Crystal & Symmetry & lab value & Theory & Result \\
\hline
InAlO3 & P6_3/mmc & - & r2SCAN with independent particles and HSE06's gap & Abbe's number 45.0; polarization-dependent absorption edge shift 0.69 eV; high-frequency dielectric constant ε∞ in the independent-particle approximation 3.40; photovoltaic efficiency limit for an absorber thickness of 500 nm 0.0 %; α(589 nm) 0.00 per μm \\
calcite-type AlBO3 & - & - & r2SCAN with independent particles and HSE06's gap & Abbe's number 93.5; polarization-dependent absorption edge shift 0.11 eV; high-frequency dielectric constant ε∞ in the independent-particle approximation 2.92; photovoltaic efficiency limit for an absorber thickness of 500 nm 0.0 %; α(589 nm) 0.00 per μm \\
cubic Sc2O3 & Ia-3 & electronic permittivity 3.96 (square of refractive index) & r2SCAN with independent particles and HSE06's gap & Abbe's number 41.1; polarization-dependent absorption edge shift 0.00 eV; high-frequency dielectric constant ε∞ in the independent-particle approximation 3.91; photovoltaic efficiency limit for an absorber thickness of 500 nm 0.0 %; α(589 nm) 0.00 per μm \\
Zn2GeO4 & R-3 & - & r2SCAN with independent particles and HSE06's gap & Abbe's number 33.3; polarization-dependent absorption edge shift 0.02 eV; high-frequency dielectric constant ε∞ in the independent-particle approximation 3.03; photovoltaic efficiency limit for an absorber thickness of 500 nm 0.0 %; α(589 nm) 0.00 per μm \\
Hg2WO4 & C2/c & - & r2SCAN with independent particles and HSE06's gap & Abbe's number 11.5; polarization-dependent absorption edge shift 0.33 eV; high-frequency dielectric constant ε∞ in the independent-particle approximation 5.42; photovoltaic efficiency limit for an absorber thickness of 500 nm 2.9 %; α(589 nm) 0.00 per μm \\
Al8SiO14 & Pmc2_1 & - & r2SCAN with independent particles and HSE06's gap & Abbe's number 72.8; high-frequency dielectric constant ε∞ in the independent-particle approximation 2.55; photovoltaic efficiency limit for an absorber thickness of 500 nm 0.0 %; α(589 nm) 0.00 per μm \\
B4C & Cm & - & r2SCAN+rVV10 with independent particles and HSE06's gap & Abbe's number 27.2; polarization-dependent absorption edge shift 0.14 eV; high-frequency dielectric constant ε∞ in the independent-particle approximation 6.67; photovoltaic efficiency limit for an absorber thickness of 500 nm 0.0 %; α(589 nm) 0.00 per μm \\
Bi2TiO5 & Cmc2_1 & - & r2SCAN with independent particles and HSE06's gap & Abbe's number 22.6; polarization-dependent absorption edge shift 0.52 eV; high-frequency dielectric constant ε∞ in the independent-particle approximation 4.89; photovoltaic efficiency limit for an absorber thickness of 500 nm 0.1 %; α(589 nm) 0.00 per μm \\